Calculated properties

formula  symmetry  system  functional  d_min(Se–B), q = +2 [Å]  off-center displacement of Se (charge state +2) [Å]  d_min(Se–B), q = 0 [Å]  off-center displacement of Se (charge state 0) [Å]  d_min(Se–B), q = -2 [Å]  off-center displacement of Se (charge state -2) [Å]
B4C  Cm  Se on C's site, on the 2a site with 6 B neighbours at a mean 1.74 Å  HSE  1.89  0.16  1.87  0.58  1.91  0.77